1. cyclo[CCHCHCHCHCH] ring on Si-terminated WSi2(112) (tetragonal phase): optB88-vdW//rev-vdW-DF2 (remark: the same calculation in rev-vdW-DF2 missed its lab check) energy of formation from CH4(g) and H2(g) 5.49 eV
2. BH2 adsorbed on Ru(10-15): optB88-vdW//rev-vdW-DF2 (remark: the same calculation in rev-vdW-DF2 missed its lab check) energy of formation from BH3(g) and H2(g) -2.46 eV
3. Cl interstitial in amorphous In-Ga-Zn-O (In:Ga:Zn = 3:2:1), vs. ½Cl2, Fermi level set to the CB edge, relaxed site structure for q = -1: twofold-coordinated chloride, r(Cl–In) = 2.59 Å and 2.86 Å: DD-PBE0 (remark: a learned potential made the glass; not checked against measurements; one site in one model; includes a lasting rearrangement of the glass) formation energy at charge -1 -0.47 eV
4. Al(N(CH3)2)(CH3) adsorbed on Mo(321): rev-vdW-DF2 (remark: this method missed its lab check) energy of formation from Al(s), CH4(g), NH3(g) and H2(g) -0.43 eV
5. AlH3Cl* on Al/Ni-terminated NiAl(110): r2SCAN+rVV10//rev-vdW-DF2 (remark: the same calculation in rev-vdW-DF2 missed its lab check) formation energy referenced to solid Al and gas-phase HCl and H2 -2.79 eV
6. Al(CH3)3Cl* on Al/Ir-terminated IrAl(110): rev-vdW-DF2 (remark: this method missed its lab check) energy of formation from Al(s), CH4(g), HCl(g) and H2(g) -0.34 eV
7. CHC adsorbed on the Pt(111) surface: r2SCAN+rVV10//rev-vdW-DF2 (remark: the same calculation in rev-vdW-DF2 missed its lab check) energy of formation from CH4(g) and H2(g) 2.94 eV
8. N on O's site in amorphous In-Zn oxide (In:Zn = 5:1), at an O site originally bonded to In at 2.06 Å, In at 2.13 Å, In at 2.24 Å, Fermi level at the conduction band minimum, against ½N2 and ½O2: hybrid DFT (HSE06) (remark: a learned potential made the glass; not checked against measurements, and a related check on crystals missed; one site in one model; includes a lasting rearrangement of the glass) formation energy at charge +1 4.18 eV
9. CH3CH2CH2 on the Si/Ti-terminated C54 TiSi2(131) surface (a < b < c setting): r2SCAN+rVV10//rev-vdW-DF2 (remark: the same calculation in rev-vdW-DF2 missed its lab check) energy of formation from CH4(g) and H2(g) 1.23 eV
10. near-interface V_O in a SiO2/Si3N4 stack, 0.2 Å into the a-Si3N4 layer from interface 1, bonded to 2 Si, E_F at E_V(a-Si3N4), reference: O2 molecules: hybrid DFT (HSE06) (remark: one site in one model; the carrier is trapped on other atoms nearby; not checked against measurements) formation energy of the defect with charge q = -1 8.55 eV
11. near-interfacial oxygen vacancy in the HfO2/Si(001) system, 2.7 Å into the amorphous HfO2 from interface 1, the upper (001) face of Si against HfO2, at a site bonded to 3 Hf, Fermi level at the VBM of Si, against O2 molecules: DFT (r2SCAN) (remark: one site in one model; not checked against measurements) formation energy of the defect with charge q = +1 5.54 eV, formation energy of the defect with charge q = 0 6.60 eV
12. CH3C(CH3)CH3* on Hf/N-terminated HfN(100): rev-vdW-DF2 (remark: this method missed its lab check; the program warned about an electronic state) energy of formation from CH4(g) and H2(g) 1.71 eV
13. CH3CHOH adsorbed on the Co(0001) surface: r2SCAN+rVV10//rev-vdW-DF2 (remark: the same calculation in rev-vdW-DF2 missed its lab check) ΔE_f (vs. CH4(g), H2O(g), H2(g)) 1.75 eV
14. incoming N atom adsorbed on Rh(111) with 11.9 F per nm² already on the surface, simulation cell of 1.01 nm² in the surface plane: optB88-vdW//rev-vdW-DF2 (remark: the same calculation in rev-vdW-DF2 missed its lab check on clean surfaces) energy of formation from NH3(g) and H2(g) 1.25 eV, change in adsorption energy relative to the clean surface (positive = weaker binding) 0.89 eV
15. SiClOCH3(ads) on TaSi2(10-12) with Si termination: optB88-vdW//rev-vdW-DF2 (remark: the same calculation in rev-vdW-DF2 missed its lab check) ΔE_f (references: CH4(g), H2O(g), SiH4(g), HCl(g), H2(g)) -1.30 eV
16. an interstitial O2 molecule in amorphous In-Ga-Zn oxide (In:Ga:Zn = 3:1:1), at a site beside a void where it rests at charge 0 as a triplet O2 molecule, with O bonded to no metal, and O bonded to no metal, Fermi level at the conduction band minimum, against O2 gas: HISS (remark: a learned potential made the glass; not checked against measurements, and a related check on crystals missed; without dispersion; one site in one model) formation energy at charge 0 0.65 eV, formation energy at charge -1 0.21 eV, formation energy at charge -2 -0.09 eV